Calculated properties

Formula; System; Functional; Remark; Quadrupole coupling C_Q of ¹⁷O [MHz]; Field-gradient asymmetry η
melt-quenched amorphous InGaZnO4 (quench rate 270 K/ps); "O atom (bonded to 2 In and 1 Zn; to 2 In and 2 Zn without the defect; 3.79 Å from the defect) at an O vacancy (charge 0; the missing O was bonded to 1 In, 1 Ga and 2 Zn; nearest metals Zn at 1.7 Å, Zn at 1.7 Å, Ga at 1.7 Å, In at 2.4 Å and In at 3.4 Å)"; r²SCAN; "such values missed their lab check; a learned potential made the glass; includes a lasting rearrangement of the glass"; 5.09; 0.29